Computed values

[optB88-vdW] AlSr, (11-20) film, about 9 Å thick, with In for the outermost Al: work function = 3.47 eV
[r2SCAN] Ta₄W, (100) film, about 7 Å thick ({210} on the underlying cubic axes), with V for the outermost Ta: work function = 4.08 eV
[r2SCAN] Co₃Ni₄Pt₂, (100) film, about 11 Å thick (on the ordered crystal's own axes), with Fe for the outermost Ni: work function = 4.55 eV
[sX-LDA] cubic LaPt [Fm3̄m], (110) slab, 12.6 Å film: work function = 3.39 eV
[HSE12] LaAg2Sn2 [I4/mmm], (100) surface, 9.0 Å film: work function = 3.81 eV
[PBEsol] tetragonal AsNpTe [P4/nmm], (100) slab, 6.1 Å film: work function = 4.07 eV
[r²SCAN+D3(BJ)] tetragonal HfPd₂Pt [I4/mmm], (100) slab, 9.9 Å film: work function = 4.29 eV
[optB86b-vdW] hexagonal Al₃RhSc₃Sn₂ [P6̄2m], (101̄0) slab, 12.0 Å film: work function = 3.82 eV
[PBEsol] Ca4Pt3 [R-3m], (10-11) surface, 12.4 Å film: work function = 2.63 eV
[HSE06] tetragonal Co₂FePt [P4mm], (110) slab, 3.7 Å film (remark: doubtful: the cells may be in different spin or electronic states, so their differences needn't come from the stated change): work function = 4.53 eV
[PBEsol] monoclinic Al₂Pt₈Rh [C2/m], (001) slab, 11.8 Å film: work function = 4.87 eV
[MS-PBEl] Co₂Sc₃Zr₂, (001) film, about 15 Å thick (on the ordered crystal's own axes), with Lu for the outermost Sc: work function = 2.54 eV
[HSE06] tetragonal As₅Sc₄Ti [I4/m], (110) slab, 11.9 Å film: work function = 3.66 eV
[HSE12s+SOC] cubic ScZn₂Zr [Fm3̄m], (110) slab, 4.7 Å film: work function = 3.42 eV
[HSE06] Ta3Mo2Rh [Cmmm], (010) surface, 20.1 Å film: work function = 4.89 eV
[r²SCAN+rVV10] monoclinic CoMnNi₂Pt₂ [P2/m], (110) slab, 13.7 Å film: work function = 4.71 eV
[PBEsol] rhodium monoarsenide (RhAs), (100) film, about 11 Å thick, with Sb for the outermost As: work function = 4.54 eV
[r2SCAN] hexagonal Al₂In₃Ti₃ [P6̄2m], (101̄0) slab, 19.2 Å film: work function = 3.92 eV
[r²SCAN+rVV10] tetragonal FeNiPt₂ [I4̄m2], (100) slab, 3.7 Å film: work function = 5.06 eV
[HSE06] hexagonal Ta₃Te₄ [P6₃/m], (0001) slab, 5.3 Å film: work function = 4.47 eV
[HSE06] Fe₂NiPd₃, (100) film, about 12 Å thick ({112} on the underlying tetragonal axes), with Mn for the outermost Fe: work function = 4.06 eV
[HSE06] monoclinic As₂Ni₃Sb₂ [P2₁/c], (010) slab, 15.9 Å film: work function = 4.82 eV
[r2SCAN] SrRu2Ge2 [I4/mmm], (100) surface, 8.6 Å film: work function = 4.01 eV
[r2SCAN] trigonal As₂SSc₃ [P3̄m1], (101̄0) slab, 16.3 Å film: work function = 3.90 eV
[LDA] IrIn2O6 [P42/mnm], (001) surface, 14.7 Å film (remark: doubtful): work function = 4.99 eV
[PBEsol] CoGePt, (010) film, about 9 Å thick (on the ordered crystal's own axes), with Ir for the outermost Co: work function = 5.16 eV
[LDA] tetragonal Ga₅Mn₂ [P4/mbm], (100) slab, 4.3 Å film: work function = 4.39 eV
[N12] NiPtBi2 [P-3m1], (11-20) surface, 6.4 Å film: work function = 4.07 eV
[r2SCAN] FeCoPt4Ni2 [I4/mmm], (100) surface, 5.7 Å film: work function = 5.15 eV
[PBEsol] InGa3Se4, Si substituting for Ga (site 1 of 3) in a sheet, 16.7% Si (remark: doubtful): work function = 3.95 eV
[v2-sregTM] tetragonal Ag₄Zr [I4/m], (110) slab, 18.5 Å film: work function = 4.47 eV
[r2SCAN] orthorhombic dinickel boride (Ni₂B) [Pnma], (010) slab, 9.6 Å film: work function = 4.86 eV